monoclinic O6PSc (space group P2_1/c); r²SCAN; distance to the next valence band of its spin 0.00 eV
C28H26FeN4O18 (space group P-1); r2SCAN+rVV10; spin polarisation of current -97 %
La5IrIn (space group P4/mmm); r²SCAN; nearest neighbours (La–Ir) 3.05 Å; nearest neighbours (La–La) 3.33 Å; nearest neighbours (La–In) 3.59 Å
triclinic MnAu2(CN)8·8H2O (space group P-1); r2SCAN+rVV10; distance to the next valence band of its spin 0.12 eV; distance to the valence top of the other spin 2.68 eV
orthorhombic AuNaPo (space group Pnma); r2SCAN+rVV10; energy above hull 56 meV/atom; cohesive energy 2.89 eV/atom; density 8.01 g/cm³; formation energy with spin-orbit coupling -0.361 eV/atom
Zr2Rh (space group I4/mcm); r²SCAN; reflectance (450 nm) 53 %; reflectance (550 nm) 61 %; reflectance (633 nm) 57 %; reflectance (650 nm) 57 %
monoclinic I6PuSc2 (space group C2/m); r2SCAN+rVV10; sizes of spin moments (with spin-orbit coupling, Sc) 0.55 μB; sizes of spin moments (with spin-orbit coupling, Pu) 5.22 μB
monoclinic Au4BaIn (space group C2/m); r²SCAN; bulk modulus 74 GPa
Y5Al2Te (space group I4/mcm); r²SCAN; net spin moment (with spin-orbit coupling) 3.04 μB per formula unit
orthorhombic Ge2LaY (space group Amm2); r²SCAN; bulk modulus 75 GPa
orthorhombic B2Cr2Ir (space group Immm); r2SCAN+SOC; magnetic anisotropy constant 10.1 MJ/m³; magnetic anisotropy energy 1.7 meV per magnetic atom
Y3NiIn3Ga2 (space group P-62m); r²SCAN; permittivity at 633 nm (ε1) -0.40; permittivity at 633 nm (ε2) 25